First-principles data

| compound | system | functional | remark | result |
|---|---|---|---|---|
| HfO₂/SiO₂ on a (001)-oriented silicon substrate | Si dangling bond (backed by two Si and one O) with added F (charge 0; 0.1 Å into the amorphous SiO2 from the Si/SiO2 interface at the channel's lower face; nearest its centre are F at 0.8 Å, Si at 0.8 Å and O at 2.0 Å) in a stack | PBEsol on HSE06 geometries | atoms' shifts narrowly missed their lab check; one small model of the interface | Si 2p ΔBE due to the defect (initial state, single atom, r = 0.8 Å from the defect centre) 0.63 eV; O 1s ΔBE due to the defect (initial state, single atom, r = 2.0 Å from the defect centre) 0.11 eV; defect-induced ΔEB(Si 2p) (initial state, averaged over 2 atoms 2.7 Å from the defect center) 0.01 eV; Si 2p ΔBE due to the defect (initial state, single atom, r = 3.6 Å from the defect centre) 0.06 eV; O 1s ΔBE due to the defect (initial state, single atom, r = 3.7 Å from the defect centre) -0.07 eV; O 1s ΔBE due to the defect (initial state, single atom, r = 3.9 Å from the defect centre) -0.06 eV |
| SiO2 on Si(001) | P on Si's site with added H (charge 0; 3.2 Å into the Si from the interface; nearest its centre are H at 1.1 Å, P at 1.1 Å and Si at 2.4 Å) in a stack | PBEsol on HSE06 geometries | atoms' shifts narrowly missed their lab check; one small model of the interface | Si 2p ΔBE due to the defect (initial state, single atom, r = 2.4 Å from the defect centre) -0.37 eV; Si 2p ΔBE due to the defect (initial state, single atom, r = 2.5 Å from the defect centre) 0.33 eV; Si 2p ΔBE due to the defect (initial state, single atom, r = 2.6 Å from the defect centre) 0.23 eV; Si 2p ΔBE due to the defect (initial state, single atom, r = 3.1 Å from the defect centre) 0.10 eV; Si 2p ΔBE due to the defect (initial state, single atom, r = 3.4 Å from the defect centre) 0.00 eV; O 1s ΔBE due to the defect (initial state, single atom, r = 3.4 Å from the defect centre) -0.03 eV |
| SiO₂/4H-SiC(11̄00) | Si dangling bond (backed by three C) (charge 0; spin moment 1 μB; 0.4 Å into the 4H-SiC from the interface; nearest its centre are Si at 0.0 Å, C at 1.9 Å and C at 1.9 Å) in a stack | PBEsol on HSE06 geometries | atoms' shifts narrowly missed their lab check; one small model of the interface | Si 2p ΔBE due to the defect (initial state, single atom, r = 0.0 Å from the defect centre) 0.25 eV; initial-state contribution to the defect-induced C 1s binding-energy shift ΔEB of an individual atom 1.9 Å from the defect center (algebraically 3rd highest of 3 distinct shifts at that distance) 0.03 eV; defect-induced initial-state C 1s binding-energy shift for one atom 1.9 Å from the defect center (2nd highest value among 3 site types at that distance) 0.13 eV; initial-state ΔBE(C 1s) due to the defect (single atom, highest ΔBE of 3 site types 1.9 Å from defect center) 0.19 eV; O 1s ΔBE due to the defect (initial state, single atom, r = 2.6 Å from the defect centre) -0.01 eV; defect-induced ΔEB(Si 2p) (initial state, averaged over 3 atoms 3.0 Å from the defect center) 0.03 eV |